{"formula": "spinel Lu2MgS4", "xc": "DD-r2SCANH with spin-orbit coupling", "DD-r²SCANH Eg(min. direct) − Eg(fundamental) [eV]": 0.00}
{"formula": "RbFeMo2O8", "sg": "P-3", "case": "(0001) surface", "xc": "r2SCAN+U+rVV10", "surface energy γ [J/m2]": 0.3}
{"formula": "FeCo7", "sg": "Fm-3m", "case": "interstitial F", "xc": "DFT-r2SCAN", "binding energy of an extra fluorine atom to the host lattice [eV]": -0.81, "relaxation volume Ω_rel of an interstitial fluorine atom [Å^3]": 13.2, "F-induced change in net cell magnetic moment (one atom added) [Bohr magnetons]": 0.99}
{"formula": "Y2Ge2O7", "sg": "P43212", "xc": "DFT-r2SCAN", "calculated energy band gap [eV]": 4.7}
{"formula": "BaLa2S5Zn", "sg": "#140", "xc": "DD-r2SCANH with spin-orbit coupling", "calculated energy band gap [eV]": 2.8}
{"formula": "MnGe2Se4", "sg": "P21/m", "xc": "r2SCAN+rVV10", "max. atomic moment [Bohr magnetons]": 4.33, "magnetization [T]": 0.00, "energy change from FM to the most stable non-FM ordering [meV per magnetic atom]": -20}
{"formula": "α-strontium metasilicate", "xc": "the study of doping limits (r2SCAN, against HSE06's band edges)", "n-type doping limit (E_CBM − EF) [eV]": 0.49, "p-type Fermi-level pinning energy above the valence-band maximum [eV]": 1.04}
{"formula": "CuHf3O(010) surface", "sg": "#63", "xc": "DFT-r2SCAN", "r2SCAN molecular adsorption energy of N2 [eV]": -3.38}
{"formula": "CuGaGeTe4(112) surface", "sg": "#82", "xc": "r2SCAN+rVV10", "remark": "may be polar", "surface energy γ [J/m2]": 0.5}
{"formula": "C3HfTa2", "sg": "#71", "xc": "DFT-r2SCAN", "DFT-r2SCAN adsorption energy of atomic fluorine [eV]": -1.686}
{"formula": "Sb3Zr4", "sg": "#220", "xc": "r2SCAN+rVV10", "bulk modulus K [GPa]": 115}
{"formula": "B1 scandium nitride(100) surface", "xc": "DFT-r2SCAN", "remark": "on (100), next to N and Sc", "r²SCAN barrier height ΔE‡ for dissociating adsorbed H2 [eV]": 0.60, "r2SCAN E_act for surface dissociation of H2 (gas-phase initial state) [eV]": 0.53, "r²SCAN co-adsorption energy of adjacent H2 fragments [eV]": 0.41, "r²SCAN transition state energy for dissociative chemisorption of H2 [eV]": 0.53}
{"formula": "phi-AgIn2", "sg": "I4/mcm", "case": "(101) surface", "xc": "DFT-r2SCAN", "surface energy γ [J/m2]": 0.6}
{"formula": "lithium scandate(10-14) surface", "sg": "#166", "xc": "DFT-r2SCAN", "surface energy γ [J/m2]": 1.0}
{"formula": "Pa3Sb4", "sg": "#220", "xc": "the Hubbard-I limit (on PBEsol, with multiplets scaled as the lanthanides' are)", "valence state of the f-block ion (Hubbard-I limit)": 4, "valence-band-to-f charge-transfer energy in the Hubbard-I approximation [eV]": 1.6}
{"formula": "wurtz-stannite Cu2MgS4Si", "xc": "DFT-HSE06", "net spin moment [μB/atom]": 0.0}
{"formula": "HfTe3Tl2", "sg": "#11", "xc": "DFT-r2SCAN", "shear modulus μ [GPa]": 15, "Young's modulus [GPa]": 37}
{"formula": "Ag2HgSnTe4", "sg": "#121", "case": "point defect Va_Ag (q = 0)", "xc": "r2SCAN+rVV10", "change in total cell magnetization due to one vacancy [Bohr magnetons]": 0.00}
{"formula": "AgAs3Ge2", "sg": "#9", "xc": "r2SCAN+rVV10", "elongation of the Wulff polyhedron": 1.01, "flatness of the equilibrium crystal habit": 1.15, "surface area fraction of the dominant form on the equilibrium crystal shape [%]": 30, "mean specific surface energy of the Wulff polyhedron [J/m2]": 0.647, "E_form (5 nm NP) [eV/atom]": 0.157, "sphericity (Wulff construction)": 0.94}
{"formula": "Pd2Tc", "sg": "#71", "xc": "DFT-r2SCAN", "max. atomic moment [Bohr magnetons]": 1.15, "magnetization [T]": 0.00, "Fermi-level spin polarization magnitude [%]": 0.00, "energy change from FM to the most stable non-FM ordering [meV per magnetic atom]": -17}
{"formula": "CuO7Se2V", "sg": "#14", "xc": "r2SCAN+U+rVV10", "interlayer sliding barrier [meV/Å^2]": 10.94}
{"formula": "Fe2Ni3", "sg": "#123", "case": "elements: metals", "xc": "DFT-r2SCAN", "lowest formation energy of an AB + BA antisite defect pair [eV]": 0.17}
{"formula": "gadolinium scandate", "sg": "#73", "xc": "DFT-r2SCAN", "net spin moment [μB/atom]": 0.0}
{"formula": "ordered Ga0.2Al0.8Sb(010) surface", "sg": "#44", "case": "atoms: as cut", "xc": "r2SCAN+rVV10", "VBM depth below vacuum (semi-local functional) [eV]": 4.92, "semilocal EA [eV]": 3.64}
{"formula": "Ga7Al8PbSb16", "sg": "P1", "xc": "HSEsol", "cell volume per atom [A^3/atom]": 29}
{"formula": "AlAs3In2", "sg": "#119", "xc": "r2SCAN+rVV10", "cell volume per atom [A^3/atom]": 26}
{"formula": "Ge2Pt3(100) surface", "sg": "#63", "xc": "DFT-r2SCAN", "r2SCAN molecular adsorption energy of CH4 [eV]": -0.07}
{"formula": "CdCu8Ho8Pb7", "sg": "#42", "case": "no spin", "xc": "DFT-r2SCAN", "formation energy from the elements [eV/atom]": -0.4}
{"formula": "AcIr6Si4", "sg": "P-6m2", "xc": "DFT-r2SCAN", "net spin moment [μB/atom]": 0.0}
{"formula": "NiO4Te", "sg": "#14", "xc": "r2SCAN+U", "formation energy of a surface O vacancy [eV]": 1.04}
{"formula": "rhenium monosilicide(101) surface", "sg": "#129", "xc": "DFT-r2SCAN", "vacuum work function [eV]": 5.0}
{"formula": "AgCaF3", "sg": "#161", "xc": "r2SCAN+U, scaled to measurement", "Mn²⁺ emission energy (r2SCAN+U) [eV]": 2.13}